formula  space group  system  theory  remark  vertical emission energy for radiative electron capture at charge state +2 [eV]
monoclinic HfO$_{2}$  P2$_{1}$/c  interstitial H atom adjacent to a substitutional La impurity at the Hf site, net spin moment: 2 μB for charge +2, 1 μB for charge +1  DD-r²SCAN  the same atoms are lower as another defect; such values missed their lab check  4.43